DFT results

Q: What does r²SCAN+rVV10 give for Y6BiP2Te3 (C2/m)?
A: The absorption of a small sphere in water (400 to 700 nm) is 12 μm²/μm³ and the absorption of a small sphere in water (700 to 1350 nm) is 12 μm²/μm³.

Task: estimate the r²SCAN result for Mg2Cu2Au3 (Cmmm).
Answer: absorption of a small sphere in water (400 to 700 nm) 20 μm²/μm³ and absorption of a small sphere in water (700 to 1350 nm) 2.5 μm²/μm³

Task: estimate the r²SCAN result for BaCaCu2As2 (P-3m1).
Answer: absorption of a small sphere in water (400 to 700 nm) 11 μm²/μm³ and absorption of a small sphere in water (700 to 1350 nm) 1.3 μm²/μm³

Q: What does r²SCAN give for HfTi4Rh5 (P4/mmm)?
A: The absorption of a small sphere in water (400 to 700 nm) is 12 μm²/μm³ and the absorption of a small sphere in water (700 to 1350 nm) is 6.6 μm²/μm³.

Q: What does r²SCAN give for SrLaAuSn (F-43m)?
A: The absorption of a small sphere in water (400 to 700 nm) is 21 μm²/μm³ and the absorption of a small sphere in water (700 to 1350 nm) is 5.9 μm²/μm³.

Task: estimate the r²SCAN+rVV10 result for Cs3AuPo (P63/m).
Answer: absorption of a small sphere in water (400 to 700 nm) 5.5 μm²/μm³ and absorption of a small sphere in water (700 to 1350 nm) 13 μm²/μm³

Q: What does r²SCAN+rVV10 give for In2Sn2Bi3 (Cmmm)?
A: The absorption of a small sphere in water (400 to 700 nm) is 7.0 μm²/μm³ and the absorption of a small sphere in water (700 to 1350 nm) is 1.3 μm²/μm³.

Task: estimate the r²SCAN result for Ag2Ga8Al (C2/m).
Answer: absorption of a small sphere in water (400 to 700 nm) 7.3 μm²/μm³ and absorption of a small sphere in water (700 to 1350 nm) 2.7 μm²/μm³